Computed values

[TASK on r²SCAN geometries] AlP (F-43m) with Zn on 6.25% of the Al sites (1.5×10²¹ cm⁻³), periodic array of neutral dopants, at the undoped r2SCAN lattice, no spin-orbit coupling (remark: not checked against measurements): shift on doping of the lowest level into which the valence band edge splits = -0.568 eV, spectral weight of the lowest level into which the valence band edge splits = 9 %, shift on doping of the second-lowest level into which the valence band edge splits = 0.209 eV, spectral weight of the second-lowest level into which the valence band edge splits = 88 %
[TASK on r²SCAN geometries] Zn2SnO4 (P4122) doped with 1.5×10^21 cm^-3 Mo on Zn sites (6.25% substitution), uncharged dopants in a regular array, each next to 6 oxygen atoms, r2SCAN lattice as before doping, SOC ignored (remark: not checked against measurements): shift on doping of the lowest level into which the valence band edge splits (majority spin) = -0.456 eV, spectral weight of the lowest level into which the valence band edge splits (majority spin) = 10 %, shift on doping of the second-lowest level into which the valence band edge splits (majority spin) = -0.099 eV, spectral weight of the second-lowest level into which the valence band edge splits (majority spin) = 41 %, shift on doping of the third-lowest level into which the valence band edge splits (majority spin) = 0.006 eV, spectral weight of the third-lowest level into which the valence band edge splits (majority spin) = 29 %
[TASK on r²SCAN geometries] Zn2SnO4 (P4122) doped with 1.5×10^21 cm^-3 Sb on Zn sites (6.25% substitution), neutral dopant in a periodic supercell, site coordinated by 4 O, undoped r2SCAN lattice parameters, site symmetry 2, without SOC (remark: not checked against measurements): shift on doping of the lowest level into which the valence band edge splits = -0.170 eV, spectral weight of the lowest level into which the valence band edge splits = 21 %, shift on doping of the second-lowest level into which the valence band edge splits = -0.076 eV, spectral weight of the second-lowest level into which the valence band edge splits = 11 %, shift on doping of the third-lowest level into which the valence band edge splits = -0.004 eV, spectral weight of the third-lowest level into which the valence band edge splits = 59 %
[HSE06 on r²SCAN geometries] Zn2SnO4 (P4122) with Al on 12.5% of the Zn sites (3.1×10²¹ cm⁻³), periodic array of neutral dopants, site beside 6 O, at the undoped r2SCAN lattice, no spin-orbit coupling (remark: not checked against measurements; the valence band edge is ill-defined): shift on doping of the lowest level into which the valence band edge splits = -1.509 eV, spectral weight of the lowest level into which the valence band edge splits = 10 %, shift on doping of the second-lowest level into which the valence band edge splits = -0.087 eV, spectral weight of the second-lowest level into which the valence band edge splits = 49 %, shift on doping of the third-lowest level into which the valence band edge splits = 0.079 eV, spectral weight of the third-lowest level into which the valence band edge splits = 24 %
[r²SCAN] 4H-SiC (P63mc) with Be on 1.56% of the C sites (7.6×10²⁰ cm⁻³), periodic array of neutral dopants, site beside 4 Si (quasi-cubic), at the undoped r2SCAN lattice, site symmetry 3m, no spin-orbit coupling (remark: not checked against measurements; another form is close in energy, and other methods may prefer it; the valence band edge is ill-defined): shift on doping of the lowest level into which the valence band edge splits (majority spin) = -0.131 eV, spectral weight of the lowest level into which the valence band edge splits (majority spin) = 71 %, shift on doping of the second-lowest level into which the valence band edge splits (majority spin) = 0.591 eV, spectral weight of the second-lowest level into which the valence band edge splits (majority spin) = 26 %
[TASK on r²SCAN+rVV10 geometries] nitrogen-doped 2H-MoTe2 (P63/mmc) at a doping concentration of 1.6×10²¹ cm⁻³ (6.25% of Te sites), layered bulk, periodic dopants (q = 0), undoped r2SCAN+rVV10 cell, w/o SOC (remark: not checked against measurements): shift on doping of the lowest level into which the valence band edge splits = -0.300 eV, spectral weight of the lowest level into which the valence band edge splits = 64 %, shift on doping of the second-lowest level into which the valence band edge splits = 1.325 eV, spectral weight of the second-lowest level into which the valence band edge splits = 10 %, shift on doping of the third-lowest level into which the valence band edge splits = 1.750 eV, spectral weight of the third-lowest level into which the valence band edge splits = 11 %
[TASK on r²SCAN geometries] Fd-3m Ge_(1−x)O_x with x = 1.56% (6.8×10²⁰ substitutional O atoms per cm³), periodic array of neutral dopants, at the undoped r2SCAN lattice, site symmetry mm2, no spin-orbit coupling, conduction band edge taken at L (remark: not checked against measurements; another form is close in energy, and other methods may prefer it; its carriers are neither clearly free nor bound; the valence band edge is ill-defined): shift on doping of the lowest level into which the valence band edge splits = -0.334 eV, spectral weight of the lowest level into which the valence band edge splits = 14 %, shift on doping of the second-lowest level into which the valence band edge splits = -0.174 eV, spectral weight of the second-lowest level into which the valence band edge splits = 29 %, shift on doping of the third-lowest level into which the valence band edge splits = -0.024 eV, spectral weight of the third-lowest level into which the valence band edge splits = 28 %
[HSE06 on r²SCAN geometries] 4H-SiC (P63mc) with Te on 1.56% of the C sites (7.6×10²⁰ cm⁻³), periodic array of neutral dopants, site beside 4 Si (hexagonal), at the undoped r2SCAN lattice, site symmetry m, no spin-orbit coupling (remark: not checked against measurements; another form is close in energy, and other methods may prefer it; the valence band edge is ill-defined): shift on doping of the lowest level into which the valence band edge splits = -0.246 eV, spectral weight of the lowest level into which the valence band edge splits = 24 %, shift on doping of the second-lowest level into which the valence band edge splits = 0.062 eV, spectral weight of the second-lowest level into which the valence band edge splits = 43 %, shift on doping of the third-lowest level into which the valence band edge splits = 0.297 eV, spectral weight of the third-lowest level into which the valence band edge splits = 23 %
[HSE06 on r²SCAN+rVV10 geometries] 2H-phase MoS2 (P63/mmc) with 4.17% Ti-for-Mo substitution (dopant concentration 7.7×10²⁰ cm⁻³), layered bulk, periodic dopants (q = 0), undoped r2SCAN+rVV10 cell, w/o SOC (remark: not checked against measurements; the valence band edge is ill-defined): shift on doping of the lowest level into which the valence band edge splits = -0.632 eV, spectral weight of the lowest level into which the valence band edge splits = 17 %, shift on doping of the second-lowest level into which the valence band edge splits = 0.284 eV, spectral weight of the second-lowest level into which the valence band edge splits = 81 %
[LAK on r²SCAN geometries] MgZnO2 (Pmc21) with Mo on 3.12% of the Mg sites (6.6×10²⁰ cm⁻³), ordered alloy, periodic array of neutral dopants, at the undoped r2SCAN lattice, site symmetry 1, no spin-orbit coupling (remark: not checked against measurements; another form is close in energy, and other methods may prefer it): shift on doping of the lowest level into which the valence band edge splits (majority spin) = -0.059 eV, spectral weight of the lowest level into which the valence band edge splits (majority spin) = 32 %, shift on doping of the second-lowest level into which the valence band edge splits (majority spin) = 0.019 eV, spectral weight of the second-lowest level into which the valence band edge splits (majority spin) = 55 %
[TASK on r²SCAN+rVV10 geometries] 2H-MoS2 (P63/mmc) with Sn on 4.17% of the Mo sites (7.7×10²⁰ cm⁻³), bulk layered crystal, periodic array of neutral dopants, at the undoped r2SCAN+rVV10 lattice, site symmetry mm2, no spin-orbit coupling (remark: not checked against measurements; another form is close in energy, and other methods may prefer it; its carriers are neither clearly free nor bound; the valence band edge is ill-defined): shift on doping of the lowest level into which the valence band edge splits (minority spin) = -0.438 eV, spectral weight of the lowest level into which the valence band edge splits (minority spin) = 15 %, shift on doping of the second-lowest level into which the valence band edge splits (minority spin) = -0.125 eV, spectral weight of the second-lowest level into which the valence band edge splits (minority spin) = 30 %, shift on doping of the third-lowest level into which the valence band edge splits (minority spin) = 0.071 eV, spectral weight of the third-lowest level into which the valence band edge splits (minority spin) = 44 %
[TASK on r²SCAN geometries] β-Ga2O3 (C2/m) with substitutional Se_Ga at a concentration of 1.6×10²¹ cm⁻³ (4.17% of Ga sites), periodically repeated neutral dopants, site with 4 O neighbors and point symmetry m, r2SCAN lattice constants of the pristine host, no SOC (remark: not checked against measurements; another form is close in energy, and other methods may prefer it): shift on doping of the lowest level into which the valence band edge splits (majority spin) = -0.081 eV, spectral weight of the lowest level into which the valence band edge splits (majority spin) = 10 %, shift on doping of the second-lowest level into which the valence band edge splits (majority spin) = 0.028 eV, spectral weight of the second-lowest level into which the valence band edge splits (majority spin) = 73 %
[LAK on r²SCAN geometries] anatase TiO2 (I41/amd) with Si on 1.56% of the Ti sites (4.6×10²⁰ cm⁻³), periodic array of neutral dopants, at the undoped r2SCAN lattice, no spin-orbit coupling (remark: not checked against measurements): shift on doping of the lowest level into which the valence band edge splits = -0.036 eV, spectral weight of the lowest level into which the valence band edge splits = 44 %, shift on doping of the second-lowest level into which the valence band edge splits = 0.065 eV, spectral weight of the second-lowest level into which the valence band edge splits = 51 %
[r²SCAN] bulk BAs (F-43m) in which Zn substitutes for 6.25% of the B (N_Zn = 2.3×10²¹ cm⁻³), neutral dopants on a regular lattice, r2SCAN cell of the dopant-free crystal, SOC off (remark: not checked against measurements): shift on doping of the lowest level into which the valence band edge splits = -1.282 eV, spectral weight of the lowest level into which the valence band edge splits = 14 %, shift on doping of the second-lowest level into which the valence band edge splits = 0.385 eV, spectral weight of the second-lowest level into which the valence band edge splits = 82 %
[r²SCAN] Fd-3m Ge_(1−x)O_x with x = 0.781% (3.4×10²⁰ substitutional O atoms per cm³), periodic array of neutral dopants, at the undoped r2SCAN lattice, site symmetry mm2, no spin-orbit coupling, conduction band edge taken at L (remark: not checked against measurements; another form is close in energy, and other methods may prefer it; its carriers are neither clearly free nor bound; the valence band edge is ill-defined): shift on doping of the lowest level into which the valence band edge splits = -0.166 eV, spectral weight of the lowest level into which the valence band edge splits = 18 %, shift on doping of the second-lowest level into which the valence band edge splits = -0.073 eV, spectral weight of the second-lowest level into which the valence band edge splits = 31 %, shift on doping of the third-lowest level into which the valence band edge splits = -0.023 eV, spectral weight of the third-lowest level into which the valence band edge splits = 29 %
[HSE06 on r²SCAN geometries] Zn-doped SiGe (F-43m, 7.3×10²⁰ cm⁻³, 3.12% of Si sites substituted), periodically doped ordered alloy, neutral impurities, r2SCAN cell parameters from before doping, excluding SOC (remark: not checked against measurements): shift on doping of the lowest level into which the valence band edge splits = -0.641 eV, spectral weight of the lowest level into which the valence band edge splits = 17 %, shift on doping of the second-lowest level into which the valence band edge splits = 0.314 eV, spectral weight of the second-lowest level into which the valence band edge splits = 82 %
[HSE06 on r²SCAN geometries] In2O3 (Ia-3) with I on 2.08% of the O sites (9.5×10²⁰ cm⁻³), periodic array of neutral dopants, at the undoped r2SCAN lattice, no spin-orbit coupling (remark: not checked against measurements): shift on doping of the lowest level into which the valence band edge splits = -0.086 eV, spectral weight of the lowest level into which the valence band edge splits = 34 %, shift on doping of the second-lowest level into which the valence band edge splits = -0.011 eV, spectral weight of the second-lowest level into which the valence band edge splits = 49 %
[LAK on r²SCAN geometries] wurtzite CdSe (P63mc) with In on 1.39% of the Cd sites (2.4×10²⁰ cm⁻³), periodic array of neutral dopants, at the undoped r2SCAN+rVV10 lattice, no spin-orbit coupling (remark: not checked against measurements): shift on doping of the lowest level into which the valence band edge splits = -0.246 eV, spectral weight of the lowest level into which the valence band edge splits = 7 %, shift on doping of the second-lowest level into which the valence band edge splits = -0.003 eV, spectral weight of the second-lowest level into which the valence band edge splits = 92 %
[r²SCAN] bulk AlN (P63mc) in which carbon occupies 2.78% of the aluminum positions (impurity density 1.3×10²¹ cm⁻³), dopants neutral and periodically arranged, cell fixed at undoped r2SCAN, Wyckoff site symmetry m, no SOC (remark: not checked against measurements): shift on doping of the lowest level into which the valence band edge splits (majority spin) = -0.429 eV, spectral weight of the lowest level into which the valence band edge splits (majority spin) = 9 %, shift on doping of the second-lowest level into which the valence band edge splits (majority spin) = 0.035 eV, spectral weight of the second-lowest level into which the valence band edge splits (majority spin) = 82 %